Computed values

With PET-OMat-S (machine-learned potential), we obtain for VSiC2 (P3m1, no. 156) a lowest zone-centre optic mode frequency (negative when imaginary) of 92.26 cm-1.
With EAM (force field), we obtain for NiTi2 (Fm-3m, no. 225) a lowest zone-centre optic mode frequency (negative when imaginary) of 229.6 cm-1.
With PBE, we obtain for cubic RuSe2 a lowest zone-centre optic mode frequency (negative when imaginary) of 131.1 cm-1.
Calculations on marcasite FeS2 (Pnnm) with PBE yield a lowest zone-centre optic mode frequency (negative when imaginary) of 201.4 cm-1.
Calculations on CoAl3 (P4/mmm, no. 123) with PET-OMat-S (machine-learned potential) yield a lowest zone-centre optic mode frequency (negative when imaginary) of 72.84 cm-1.
Calculations on a 2D sheet of ordered InTe0.5Se0.5 with PET-OMat-S (machine-learned potential) yield a lowest zone-centre optic mode frequency (negative when imaginary) of 33.44 cm-1.
With PBEsol, we obtain for Zn3SSeTe (Imm2) a lowest zone-centre optic mode frequency (negative when imaginary) of 55.29 cm-1.
With CHGNet 0.3.0 (machine-learned potential), we obtain for Li2SnO2 (P-3m1, no. 164) a lowest zone-centre optic mode frequency (negative when imaginary) of 122.3 cm-1.
Calculations on LaZnSbSe (P4/nmm, no. 129) with r2SCAN yield a lowest zone-centre optic mode frequency (negative when imaginary) of 40.55 cm-1.
With SevenNet-0 (machine-learned potential), we obtain for GeBiSbS4 (I-4m2, no. 119) a lowest zone-centre optic mode frequency (negative when imaginary) of -201.5 cm-1.
With PBEsol, we obtain for CaGa2Se4 (I-4, no. 82) a lowest zone-centre optic mode frequency (negative when imaginary) of 71.94 cm-1.
With PBEsol, we obtain for CoNi3GeSi3 (Pm, no. 6) a lowest zone-centre optic mode frequency (negative when imaginary) of 138.6 cm-1.